Computed values

Task: estimate the r2SCAN result for CrAsTe (Pca21).
Answer: main component Vzz of the EFG tensor at Cr -0.30 ×10²¹ V/m², (Vxx − Vyy)/Vzz at the Cr site 0.49, Cr NQCC (absolute value) 1.07 MHz, max. NQR freq. (Cr) 0.556 MHz, main component Vzz of the EFG tensor at As 30.2 ×10²¹ V/m² and (Vxx − Vyy)/Vzz at the As site 0.03

Task: estimate the r²SCAN shifted to the HSE06 gap with spin–orbit coupling result for NH4PbI3 (Pnma, no. 62).
Answer: na(589 nm) 2.51, refractive index at 589 nm for light polarized along b 2.62 and refractive index along the c axis at 589 nm 2.51

Task: estimate the r2SCAN result for La2Ru3RhGe4 (P-4m2).
Answer: C_abs/V of a small sphere in water (400–700 nm) 16 μm²/μm³ and C_abs/V of a small sphere in water (700–1350 nm) 6.9 μm²/μm³

Q: What does r2SCAN give for Rh4Y5Ge10 (P4/mbm, no. 127)?
A: The average volume per atom is 19.1 Å³ per atom.